Calculated properties

In₃AsS₂Se₄ in Cm, #8
functional: rVV10
average electron effective mass: 0.14 m₀

InAlN₂ in P3m1, #156
functional: LAK
average electron effective mass: 0.19 m₀

Mg2PbSnSe4 in P2/m
functional: PBEsol
remark: doubtful
average electron effective mass: 0.23 m₀

RbAgS in P63/mmc
functional: PBEsol+D3(BJ)
average electron effective mass: 0.11 m₀

Ti₂Ge₅C₇ in R3m, #160
functional: r2SCAN+SOC
average electron effective mass: 0.55 m₀

NaGaSi in P6₃/mmc, #194
functional: mBEEF
average electron effective mass: 0.43 m₀

Ag₂AlGaS₄ in I4̄, #82
functional: r2SCAN+D3(BJ)-ATM
average electron effective mass: 0.22 m₀

LaBrI₂ in Cmcm, #63
functional: r2SCAN+D3(BJ)
average electron effective mass: 2.01 m₀

NaZnSb in P6₃/mmc, #194
functional: HSE06
average electron effective mass: 0.10 m₀

Al2Sn2Si2O11 in P-1
functional: SCAN+rVV10
average electron effective mass: 0.50 m₀

Be₂Zn₄Se₄STe in P1, #1
functional: AM05
average electron effective mass: 0.18 m₀

Ba₂CuAgCd₂S₅ in Cm, #8
functional: AM05
average electron effective mass: 0.22 m₀

AcHgO6I in P312
functional: r2SCAN
average electron effective mass: 0.43 m₀

RbYSSe in R3m, #160
functional: r2SCAN
average electron effective mass: 0.55 m₀

Sc₂In₃N₅ in Imm2, #44
functional: PBEsol
average electron effective mass: 0.25 m₀

Cs4Si2As3P in Cm
functional: PBEsol
average electron effective mass: 0.56 m₀

Lu2AsPO8 in I-4m2
functional: PBEsol
average electron effective mass: 0.55 m₀

Cd₂AgAlTe₄ in I4̄2m, #121
functional: r2SCAN
average electron effective mass: 0.12 m₀

MgSc₂Se₄ in I4̄2m, #121
functional: PBEsol
average electron effective mass: 1.20 m₀

In₂AlGaO₆ in Cm, #8
functional: r2SCAN+D3(BJ)
average electron effective mass: 0.28 m₀

Ag₄Au₂TaNbS₈ in P4̄m2, #115
functional: PBEsol
average electron effective mass: 0.38 m₀

Tl₂AgIrCl₆ in P3̄m1, #164
functional: PBEsol
average electron effective mass: 1.01 m₀

CsIrSe2 in R-3m
functional: r2SCAN
average electron effective mass: 0.34 m₀

K₃Ta₂NbO₉ in P3̄m1, #164
functional: BLYP
average electron effective mass: 0.40 m₀